{"formula": "C at the Cu(111)/3C-SiC(111) coincidence interface with Si-terminated SiC", "case": "most stable site, solute coverage 1 atom per 0.72 nm², 13:9 coincidence cell, 13.9° rotation, SiC strained -1.4% and -1.4%", "xc": "r²SCAN", "remark": "an idealized interface, with no sites tried inside the SiC", "d_min(C-Si) at the C solute [Å]": 1.85, "net Bader charge of the C solute [e]": -1.45, "magnetic moment of the C solute (Hirshfeld) [μ_B]": 0.00, "site volume of the C solute from Voronoi tessellation [Å³]": 8.8}